{"formula": "K₂FCl", "sg": "#28", "xc": "PET-MAD-S 1.6 (machine-learned potential)", "highest zone-centre vibration of the computed cell [cm⁻¹]": 229.7}
{"formula": "Ga4Se3S", "sg": "P3m1", "case": "Al substituting for Ga (site 1 of 4), 1 in 16", "xc": "DFT (LDA)", "remark": "doubtful: it includes the strain energy of another functional's geometry", "substitution energy [eV]": -0.4}
{"formula": "CsLaNF", "sg": "R3m", "xc": "RPBE", "remark": "doubtful", "hole mass (harmonic mean over directions) [m_e]": 2.814}
{"formula": "AlGaIn₂O₆", "sg": "#187", "xc": "DFT-PBE", "lattice constant a [Å]": 3.327, "lattice constant c [Å]": 12.11}
{"formula": "RuCoSi₄", "sg": "#123", "xc": "DFT (LDA)", "density [g/cm³]": 5.668, "mean distance to the nearest neighbour [Å]": 2.301, "mean distance from Co to its 8 nearest neighbours [Å]": 2.274, "mean distance from Ru to its 8 nearest neighbours [Å]": 2.440}
{"formula": "NbYBa₂O₆", "sg": "#225", "case": "V_Ba (q = 0), 30-atom cell, from the pure elements", "xc": "SevenNet-0 (machine-learned potential)", "defect formation energy [eV]": 8.0}
{"formula": "SnTiSe₄", "sg": "#11", "case": "2D slab, 2 layers", "xc": "PBE+D3(BJ)", "ionization energy [eV]": 5.5}
{"formula": "MoSSe", "sg": "#62", "case": "2D slab, 2 layers", "xc": "DFT (LDA)", "calculated smallest direct gap [eV]": 1.525}
{"formula": "Zr₂CN", "sg": "#123", "xc": "DFT-PBEsol", "density of states within about 0.2 eV of the Fermi level [states/eV per atom]": 0.251, "mean Fermi velocity [10⁵ m/s]": 8.032}
{"formula": "Ga₃P₂As", "sg": "#44", "xc": "HSE06@PBE", "calculated band gap [eV]": 2.1}
{"formula": "TaMoW₂N₄", "sg": "#156", "xc": "DFT-r2SCAN", "remark": "doubtful: it includes the strain energy of another functional's geometry", "energy of formation [eV/atom]": -0.6}
{"formula": "Zn₂Mg₂SiGeO₈", "sg": "#8", "xc": "DFT-r2SCAN", "energy of formation [eV/atom]": -2.4}
{"formula": "PdPtSi(100) surface", "sg": "#119", "case": "6.0 Å film", "xc": "DFT-PBEsol", "remark": "doubtful", "surface energy [J/m2]": 1.5}
{"formula": "La4Pb3", "sg": "I-43d", "case": "Ag substituting for Pb, 1 in 12", "xc": "rev-vdW-DF2", "density of states within about 0.4 eV of the Fermi level [states/eV per atom]": 0.814}
{"formula": "Al₄GaAsSb₄", "sg": "#1", "xc": "DFT-r2SCAN", "hole mass (harmonic mean over directions) [m_e]": 0.277}
{"formula": "InSbSTe₂", "sg": "#160", "xc": "HSEsol", "calculated band gap [eV]": 0.2}
{"formula": "AlNi", "sg": "#166", "xc": "DFT-PBE", "lattice constant a [Å]": 2.732, "lattice constant c [Å]": 11.70}
{"formula": "Mo₃NbSe₈", "sg": "#25", "xc": "rVV10", "energy of formation [eV/atom]": -0.6}
{"formula": "Zn₂MgSe₃", "sg": "#156", "xc": "DFT-r2SCAN", "calculated band gap [eV]": 2.1}
{"formula": "Fe₂O₃(0001) surface", "sg": "#167", "case": "8.8 Å film", "xc": "rigid-ion Morse (force field)", "surface energy [J/m2]": 3.7, "expt.": "Fe2O3 (haematite, R-3c): mean surface energy = 1.357 J/m² (surface free energy in vacuo)"}
{"formula": "Cu", "sg": "Fm-3m", "case": "(111) surface, 10.3 Å film", "xc": "DFT-PBEsol", "surface energy [J/m2]": 1.6, "expt.": "Cu (Fm-3m): mean surface energy = 1.67 J/m²"}
{"formula": "3R graphite (C)", "case": "2D slab, 2 layers", "xc": "rev-vdW-DF2", "mean distance to the nearest neighbour [Å]": 1.423, "height between the outermost atoms [Å]": 3.358, "mean spacing of the layers [Å]": 3.358}
{"formula": "CsCl-type CsH", "sg": "#221", "case": "Csᵢ (q = 0), 32-atom cell", "xc": "DFT-PBE", "net spin moment of the cell [μB]": 0.955, "largest spin moment on one atom [μB]": 0.036}
{"formula": "Zn₂HgCdS₄(112̄0) surface", "sg": "#156", "case": "6.0 Å film", "xc": "DFT-PBE", "mean distance to the nearest neighbour [Å]": 2.373, "distance between the film's outermost nuclei [Å]": 4.565, "shortest distance between two atoms [Å]": 2.265}